r2SCAN run on tetragonal Pd5Mg4Na (P4/mmm) finished: reflectivity (450 nm) = 58 %, reflectivity (550 nm) = 64 %, reflectivity (633 nm) = 67 %, reflectivity (650 nm) = 68 %
r2SCAN run on orthorhombic Mn4Ti3Si4 (Immm) finished: elastic stiffness C11 = 201 GPa, elastic stiffness C12 = 98.8 GPa, elastic stiffness C13 = 108 GPa, elastic stiffness C22 = 278 GPa, elastic stiffness C23 = 53.9 GPa, elastic stiffness C33 = 273 GPa